First-principles data

amorphous SiO2 with 4.1 OH per nm², reaction [CH3O3S]* + HfCp(NMe2)3 → NMe2* + [CH3O3S]Hf(C5H5)(NMe2)2 (HfCp(NMe2)3 = (cyclopentadienyl)tris(dimethylamido)hafnium) at a full inhibitor layer of methanesulfonic acid (bound by MeSO3H + OH* → CH3SO3* + H2O; 3.4 per nm²), less one molecule per cell,, 1.45 nm² cell, gas at 10 Pa | transition-state theory on r²SCAN+rVV10 (remark: not checked against measurements; one patch of a glass that a learned potential made; the slab has a lower form; with estimated vibrations) | log10 of the prefactor of the reaction from the adsorbed state in s⁻¹ (250 °C): 8.7 | log10 of the rate constant of the reaction from the adsorbed state in s⁻¹ (250 °C): 1.5
gas-phase insertion pathway from GaF3 + SiF2 to Ga(SiF3)F2 | ωB97X-D3(BJ) | reaction entropy at 298 K and 1 bar: -157.3 J/(mol K) | zero-point contribution to the reaction enthalpy: 8.9 kJ/mol
gaseous WCpH2⁻, triplet, anion of: (cyclopentadienyl)dihydridotungsten | ωB97X-D3(BJ) | shortest W-C distance (center to ligand): 2.240 Å | longest W-C distance (center to ligand): 2.365 Å | shortest W-H distance (center to ligand): 1.817 Å | longest W-H distance (center to ligand): 1.845 Å | smallest Cp-W-H angle: 129 degrees | largest Cp-W-H angle: 132 degrees
clean W(110) surface, reaction Hf(MeCp)2Me(OMe) → Hf(MeCp)2(OMe)* + Me* (Hf(MeCp)2Me(OMe) = methoxo(methyl)bis(methylcyclopentadienyl)hafnium) at a full inhibitor layer of butylphosphonic acid (bound by BuPO3H2 → PC4H10O3* + ½ H2; 5.4 per nm²), less one molecule per cell,, 1.48 nm² surface unit cell, gas-phase pressure of 10 Pa | transition-state theory on rev-vdW-DF2//r²SCAN+rVV10 (remark: not checked against measurements; from a constrained structure, not a true saddle; the inhibitors move aside, over an unknown barrier; the reference layer relaxed to a lower form; with estimated vibrations) | log10 of the rate constant of the reaction from the adsorbed state in s⁻¹ (250 °C): -53.7
otherwise H-covered Si(001)-2×1, with its top three layers of Ge, reaction Cl* + H* → HCl(g) (recombinative desorption) at neighbouring atoms of two dimers in one row (Ge-Cl and Ge-H), 2.36 nm² cell | r²SCAN+rVV10 (remark: this method missed its lab check on barriers; the saddle may be that of another motion) | activation barrier: 2.47 eV | reverse barrier (from the adsorbed products): 0.05 eV | overall barrier (largest rise from any state to a later one, desorption included): 2.47 eV
the first intermediate in the aqueous cleavage of the Si-F bond of Si(OH)3-F by water (helped by NH3), 3 further explicit waters, etchant at 1 mol/L, associative path; at this point: adduct | B3LYP-D4/C-PCM | Si-F distance (bond to the leaving group): 1.719 Å
Mo(NMe2)4 adsorbed on bare α-MoO3(010), 0.77 intact molecules per nm² | rev-vdW-DF2//r²SCAN+rVV10 (remark: not checked against measurements; electrons probably enter the slab's conduction band, so it's sensitive to the cell and method) | adsorption energy (negative if bound): -2.81 eV
zero-bias (short-circuit) capacitor with Mo(110) contacts on both sides of a P21/c HfO2(001) layer, 8 cation planes thick, clamped to the polar phase's lattice, twofold axis a along the polar phase's long axis, bcc Mo strained to fit the film, abrupt single-domain model | PBEsol on r²SCAN+rVV10 geometries (remark: not checked against measurements) | energy relative to the same capacitor with a polar film: -26 meV per formula unit | part of the energy relative to the polar capacitor that comes from the two interfaces and the field: 0.27 J/m²